DFT results

r2SCAN+rVV10 gives Li2CaGeO4 [I-42m] a lattice thermal conductivity in its best direction at 300 K by the Boltzmann equation in r2SCAN of 10.08 W/(m K).
Meep, on r2SCAN predicts that rhombohedral NaCd4As3 [R-3m] (gap: HSE06) has a mask's difference in best focus between two pitches of 14.1 nm and a contrast of the mask's dense lines of 93.0 %.
r2SCAN+rVV10 predicts that rhombohedral SmAg3Te3 [R-3] has a shear modulus of 15 GPa and a Young's modulus of 40 GPa.
r²SCAN predicts that monoclinic KNa2GaS3 [P21/c] has a formation energy of -1.27 eV/atom.
Boltzmann equation in the hybrid HSE06, with In's mass set to 69.7 gives rhombohedral InAlAs2 [R3m] (temperature: 300, grain: 20, mass of: In, mass: 69.7) a mean lattice thermal conductivity at 300 K by the Boltzmann equation in HSE06, with one element's mass changed of 31.26 W/(m K), a lattice thermal conductivity in its best direction at 300 K by the Boltzmann equation in HSE06, with one element's mass changed of 33.68 W/(m K), a lattice thermal conductivity in its worst direction at 300 K by the Boltzmann equation in HSE06, with one element's mass changed of 26.43 W/(m K), a ratio of the best direction's lattice thermal conductivity to the worst's at 300 K by the Boltzmann equation in HSE06, with one element's mass changed of 1.27, a mean lattice thermal conductivity with one isotope of each element at 300 K by the Boltzmann equation in HSE06, with one element's mass changed of 31.29 W/(m K) and a mean width of the phonons, as a share of their frequency, at 300 K by the Boltzmann equation in HSE06, with one element's mass changed of 0.48 %.
r²SCAN gives orthorhombic Ti3V [Cmcm] a root-mean-square Fermi velocity of 2.54 10⁵ m/s, a plasma frequency along a of 3.64 eV, a plasma frequency along b of 2.68 eV and a plasma frequency along c of 2.82 eV.
r²SCAN predicts that Ti2Pd2Au [Cmcm] (remark: the magnetic order is undecided) has a magnetic moment of 0.00 μB/atom.
HSE predicts that monoclinic Cu2CdIn2Se5 [Cm] has a volume of 25.7 Å³/atom.
r²SCAN gives a (0001) slab of rhombohedral MnFe8 [R-3] a surface energy of 2.50 J/m2.
r2SCAN+rVV10 gives rhombohedral MgB [R-3m] a magnetic moment of 0.00 μB/atom.
r²SCAN gives Ca2Nb2O7 [C2/m] a magnetic moment of 0.00 μB/atom.
r²SCAN gives Ca2Rh12Sb7 [P-6] a density of 9.44 g/cm³, an energy above competing phases of -1 meV/atom, a cohesive energy of 4.74 eV/atom and a states at Fermi level of 0.65 per eV per atom.
r2SCAN with the coupling to phonons gives L12 Zr3In a Sommerfeld coefficient γ in r2SCAN, with any correction for spin-orbit coupling of 8.86 mJ/(mol K²).
Boltzmann equation in r2SCAN, with As's mass set to 50.9 gives LuAsO4 [I41/a] (temperature: 300, grain: 20, mass of: As, mass: 50.9) a mean lattice thermal conductivity in grains of 20 nm at 300 K by the Boltzmann equation in r2SCAN, with one element's mass changed of 3.35 W/(m K).
r2SCAN+rVV10 predicts that SiAs4Se8 [F-43m] has a density of 4.91 g/cm³, an energy above competing phases of 49 meV/atom and a cohesive energy of 3.15 eV/atom.
r²SCAN gives a (20-21) slab of hexagonal YAgPb [P-62m] a surface energy of 0.96 J/m2.
HSE predicts that orthorhombic Na3AgO2 [Ibam] has a computed band gap of 2.28 eV.
r²SCAN predicts that Tl2SiSe3 [P-1] has a volume of 30.0 Å³/atom.
r²SCAN predicts that cubic TaSBr [F-43m] has a volume of 22.6 Å³/atom.
r²SCAN gives orthorhombic Hf2TiN [Immm] a magnetic moment of 0.00 μB/atom.
HSE gives monoclinic SrAlF5 [P21/c] a computed least direct gap of 9.94 eV and a computed band gap with spin-orbit coupling of 9.92 eV.
Boltzmann equation in the hybrid HSE06 gives rhombohedral CaVO2 [R-3m] a share of the lattice thermal conductivity that is tunnelling between modes at 300 K by the Boltzmann equation in HSE06 of 0.43 % and a mean width of the phonons, as a share of their frequency, at 300 K by the Boltzmann equation in HSE06 of 0.80 %.
AMSET without the carriers' screening of phonons (r2SCAN's bands fitted to HSE06's, with spin-orbit coupling) predicts that cubic Mg3ZnTe4 [P-43m] has a mobility of holes at 900 K by AMSET of 7 cm²/(V s), a peak power factor with holes at 900 K by AMSET of 11.4 μW/(cm K²), a Seebeck coefficient with 10¹⁹ holes per cm³ at 900 K by AMSET of 482 μV/K, a peak figure of merit with holes at 900 K for an assumed lattice of 0.68, a mobility of holes at 900 K by AMSET along the second-best axis of 7 cm²/(V s) and a rate at which polar phonons scatter holes in the pure crystal at 900 K of 256.4 per ps.
r²SCAN predicts that cubic Ca3Al [Pm-3m] has a magnetic moment of 0.20 μB/atom.
r2SCAN, with independent particles gives tetragonal MnPt2Au [P4/mmm] a film's extinction coefficient k at 248 nm of 2.13 and a film's refractive index n at 248 nm of 1.46.
r²SCAN predicts that hexagonal Mg2Ti3O8 [P63mc] (gap: HSE06, wavelength: 589, thickness: 500) has a computed Kane energy of the transition across the least direct gap of 0.46 eV.
r2SCAN+rVV10 predicts that triclinic Li3Bi5(PO4)6 [P1] has a shear modulus of 40 GPa and a Young's modulus of 98 GPa.
r2SCAN+U, from the elastic constants gives monoclinic Li4CrSbO6 [C2] a longitudinal sound speed of a polycrystal of 6.76 km/s, a shear sound speed of a polycrystal of 3.99 km/s and a Debye temperature from the elastic constants of 615 K.
r2SCANh predicts that orthorhombic CaNb2O4 [Pbcm] has an electronic permittivity of 7.68, a lowest optical vibration at Γ of 49 cm⁻¹ and a highest vibration at Γ, with the longitudinal shift of 732 cm⁻¹.
r²SCAN gives Ag2HgO2 [P43212] a density of 9.19 g/cm³, an energy above competing phases of -19 meV/atom and a cohesive energy of 2.65 eV/atom.
HSE gives monoclinic Tl2Nb3Cl9 [C2/m] a computed band gap of 1.48 eV.
HSEsol gives tetragonal Ba4In2Te2S5 [P4/mbm] a volume of 29.0 Å³/atom.